At the r2SCAN meta-GGA level, tetragonal Al2 Fe9 Ta1 [P4/mmm] shows a product of resistivity and electron mean free path along the least favourable axis of 31.9 ×10⁻¹⁶ Ω m² and a current spin polarisation P of 14 %.
According to r2SCAN meta-GGA, orthorhombic Mg1 Pd6 Pt5 [Cmmm] has a product of resistivity and electron mean free path along the least favourable axis of 10.4 ×10⁻¹⁶ Ω m².
According to r2SCAN meta-GGA, orthorhombic Au4 Ge4 Y3 [Immm] has a product of resistivity and electron mean free path along the least favourable axis of 66.6 ×10⁻¹⁶ Ω m².
According to r2SCAN meta-GGA, orthorhombic B3 Co1 Cr1 [Cmcm] has a product of resistivity and electron mean free path along the least favourable axis of 22.4 ×10⁻¹⁶ Ω m².
According to r2SCAN meta-GGA, ScMg2Pd2 [C2/m] has a product of resistivity and electron mean free path along the least favourable axis of 23.0 ×10⁻¹⁶ Ω m².
According to r2SCAN meta-GGA, orthorhombic Cr2 Rh3 Zn1 [Pmmm] has a product of resistivity and electron mean free path along the least favourable axis of 21.6 ×10⁻¹⁶ Ω m².
At the r²SCAN+rVV10 level, orthorhombic La3 Si1 Te2 [Fddd] shows a product of resistivity and electron mean free path along the least favourable axis of 35.2 ×10⁻¹⁶ Ω m².
At the r2SCAN meta-GGA level, tetragonal Ca1 Mg6 Zn2 [P4/mmm] shows a product of resistivity and electron mean free path along the least favourable axis of 11.0 ×10⁻¹⁶ Ω m².
At the r2SCAN meta-GGA level, tetragonal Cu4 O2 P4 Y3 [I4/mmm] shows a product of resistivity and electron mean free path along the least favourable axis of 353 ×10⁻¹⁶ Ω m².
According to r2SCAN meta-GGA, tetragonal Hg1 Ti1 [P4/mmm] has a product of resistivity and electron mean free path along the least favourable axis of 17.6 ×10⁻¹⁶ Ω m².
According to r2SCAN meta-GGA, Fe7Ni2 [P-3m1] has a product of resistivity and electron mean free path along the least favourable axis of 10.8 ×10⁻¹⁶ Ω m² and a current spin polarisation P of 80 %.
According to r²SCAN+rVV10, Rb3Pb2CeS6 [C2/m] has a product of resistivity and electron mean free path along the least favourable axis of 891 ×10⁻¹⁶ Ω m².